Simulation summary

W3TaSe6Te2 (space group Pmm2) was studied in LDA (remark: doubtful: it includes the strain energy of another functional's geometry), where its ΔE_f equals -0.5 eV/atom. Within r2SCAN, MnFe₃ intermetallic (space group Pm3̄m, no. 221) is found to have a mean density of states in a window of roughly ±0.2 eV centred on E_F of 0.631 states/eV per atom, a mean magnitude of the group velocity on the Fermi surface of 4.196 10⁵ m/s, a spin polarization near the Fermi level of -53.33 % and a highest spin moment of any atom of 3.569 μ_B. Y2CoGa8 (space group P4/mmm) (+2.4% biaxial strain in the (110) plane) was studied in LDA, where its ε_zz (z normal to the (110) plane) equals -1.309 %. B₃Al₂P₅ (space group C2, no. 5) was studied in PBE, where its mean radius of the first coordination shell around the phosphorus site equals 2.019 angstrom.